Simulation summary

Crystal; Case; Theory; Remark; Result
InGaZnO4 in the amorphous state; "Ga atom (bonded to 4 O; 3.69 Å from the defect) at an O vacancy (charge 0; the missing O was bonded to 1 In and 3 Zn; nearest metals Zn at 1.7 Å, Zn at 1.9 Å, In at 2.0 Å, Zn at 2.5 Å and Ga at 3.5 Å)"; DFT (r2SCAN); "not checked against measurements; a learned potential made the glass; it may ionize in a larger cell; with the core hole its sign may differ"; "initial-state Ga 1s binding-energy shift (relative to its element's mean in the defect-free film) -0.04 eV; initial-state Ga 1s binding-energy shift (relative to the same atom without the defect) -0.01 eV"
SiH(CH3)2 adsorbed on the Ni(111) surface; -; RPBE//rev-vdW-DF2; the same calculation in rev-vdW-DF2 missed its lab check; formation energy (against CH4(g), SiH4(g) and H2(g)) 0.01 eV
thermal ALD of RhAl on Al/Rh-terminated RhAl(110) from Rh(CH2CHCH2)3, then AlI3, then H2; doses: 10 Pa for 2 s then 100 Pa for 10 s then 100 Pa for 10 s, with 5 s purges; a mean-field microkinetic model on rev-vdW-DF2 (worse than guessing on published processes); "this model missed its lab check; the model has no sink for the precursor's carbon, so any that stays limits growth; by-products leave only because the model's crowding weakens their binding; self-limited growth"; "net Al growth per cycle (200 °C) 1.4 atoms/nm²; net Rh growth per cycle (200 °C) 1.6 atoms/nm²; net Al growth per cycle (300 °C) 1.2 atoms/nm²; net Rh growth per cycle (300 °C) 1.2 atoms/nm²; net Al growth per cycle (400 °C) 0.98 atoms/nm²; net Rh growth per cycle (400 °C) 0.98 atoms/nm²"
adlayer of MoCp on Mo(110); simulation cell of 1.75 nm² in the surface plane; RPBE//rev-vdW-DF2; not checked against measurements; "mean formation energy per adsorbate (0.6 per nm², against Mo(s), CH4(g) and H2(g)) 6.11 eV; mean formation energy per adsorbate (1.7 per nm², against Mo(s), CH4(g) and H2(g)) 5.83 eV; mean formation energy per adsorbate (2.9 per nm², against Mo(s), CH4(g) and H2(g)) 6.19 eV; mean formation energy per adsorbate (3.4 per nm², against Mo(s), CH4(g) and H2(g)) 6.29 eV; mean formation energy per adsorbate (4.0 per nm², against Mo(s), CH4(g) and H2(g)) 6.41 eV"
hydroxylated α-Al2O3(0001), with 15.3 bridging OH per nm²; reaction O-H* + Ir(acac)3 → O-Ir(acac)2* + Hacac (first ligand exchange), 1.37 nm² cell; r2SCAN+rVV10; crowded by its periodic images; zero-point correction to the activation barrier (from the adsorbed state) -0.02 eV
TS of the ligand exchange BCl3(g) + SiH4(g) → BHCl2(g) + SiH3Cl(g); via the spin-singlet route; ωB97X-D3(BJ); -; "magnitude of the imaginary frequency 282 cm-1; B-Si distance (additional bond between the two reactants) 2.45 Å; B-Si Mayer bond order (additional bond between the two reactants) 0.19; total Hirshfeld charge on the first reactant's atoms -0.16 e"
reaction Rh(acac)(cod)(g) + 53/4 O2(g) → Rh(s) + 13 CO2(g) + 7 H2(g) + 5/2 H2O(g); acac: acetylacetonate, cod: 1,5-cyclooctadiene; rev-vdW-DF2; this method missed its lab check, putting depositions too far uphill; "electronic reaction energy -52.03 eV; reaction free energy with each gas at 1 bar (200 °C) -57.91 eV; reaction free energy with each gas at 1 bar (300 °C) -58.92 eV; reaction free energy with each gas at 1 bar (400 °C) -59.96 eV"
polar orthorhombic (Pca21) Hf0.5Zr0.5O2 with Co on 6.25% of the cation sites and compensating vacancies on 3.12% of the O sites; 0 GPa, one Hf15Zr15Co2O62 quasirandom supercell, spatially uniform +P to −P switching, tetragonal pathway; HSE06 on r2SCAN+rVV10 geometries; "not checked against measurements; the tetragonal structure is distorted"; switching barrier 34.1 meV per formula unit
SiIN(C(CH3)(NCH(CH3)2))(CH(CH3)2)* → SiN(C(CH3)(NCH(CH3)2))(CH(CH3)2)* + I* on the Ni-terminated δ-Ni2Si(100) surface (axes b < a < c); -; RPBE//rev-vdW-DF2; "not checked against measurements; the surface itself rearranges"; reaction energy (each species adsorbed separately) -1.01 eV
Ru(0001) with a terrace Cl coverage of 6.0 nm⁻²; etch step *RuO2 + *Cl → RuO2Cl(g) (the Ru is an adatom, and takes Cl from the terrace), lateral cell area of 1.01 nm²; r2SCAN+rVV10; "not checked against measurements; no saddle was found; the open-shell product is less sure"; "activation barrier (from the start of the path) 4.19 eV; overall barrier (largest rise from any state to a later one, desorption included) 4.19 eV"
Cu (111), bare; "reaction [C5H4N]* + Hf(MeCp)2Me(OMe) → Me* + [C5H4N]Hf(MeCp)2(OMe)* (Hf(MeCp)2Me(OMe) = methoxo(methyl)bis(methylcyclopentadienyl)hafnium) at a full inhibitor layer of pyridine (bound by pyridine → C5H4N* + ½ H2; 4.7 per nm²), lateral cell area: 1.48 nm²"; optB88-vdW//r2SCAN+rVV10; "not checked against measurements; from a constrained structure, not a true saddle"; "transition-state energy (relative to the separated reactants) 4.84 eV; activation barrier (from the adsorbed state) 5.73 eV"
gas-phase electron-impact dissociative ionization ZnCl(OCH2CF3) + e⁻ → OCH2CF3⁺ (rearranged) + ZnCl + 2e⁻; -; ωB97M-V//ωB97X-D3(BJ); not checked against measurements; thermochemical threshold energy at 0 K 11.50 eV
dissociative attachment process e + COCl2 → O + CCl2⁻ in the gas phase; -; CCSD(T)//ωB97X-D3(BJ); not checked against measurements; thermochemical threshold energy at 0 K 5.53 eV
gas-phase reaction HfI4 + HF → HfFI3 + HI; -; ωB97M-V//PBE0-D3(BJ); "not checked against measurements; the barrier from the reactants' complex may be much higher"; "activation enthalpy at 298 K (one step, from separated reactants) 5.7 kJ/mol; Gibbs energy of activation at 298 K and 1 bar (one step, from separated reactants) 43 kJ/mol; Gibbs energy of activation at 500 K and 1 bar (one step, from separated reactants) 69 kJ/mol; Gibbs energy of activation at 700 K and 1 bar (one step, from separated reactants) 95 kJ/mol"
clean (001) surface of monoclinic HfO2; ordered monolayer of the phosphonic acid C18H39O3P (R-PO(OH)2 → RPO3H* + H*, R = octadecyl, H* on a surface anion), coverage 2.53 molecules nm⁻², 2 per surface cell; BEEF-vdW on rev-vdW-DF2 geometries; "not checked against measurements; protons moved, so the layer isn't quite the equation's product; includes a rearrangement of the surface"; reaction energy per molecule (from the uncoated surface and the gas, negative if favourable) -3.89 eV
gaseous Zr(N(CH3)2)3Cp; 10 Pa in N2 diluent (100 Pa); unimolecular rate theory on r2SCAN-D4//PBE0-D3(BJ); the same calculation in ωB97M-V missed its lab check on main-group rates; "log10 of the total one-step unimolecular decomposition rate in s⁻¹ (100 °C) -9.8; log10 of the total one-step unimolecular decomposition rate in s⁻¹ (200 °C) -3.7; log10 of the total one-step unimolecular decomposition rate in s⁻¹ (300 °C) 0.2; log10 of the total one-step unimolecular decomposition rate in s⁻¹ (400 °C) 2.9; temperature at which the total one-step unimolecular decomposition rate reaches 0.01 s⁻¹ 240 °C"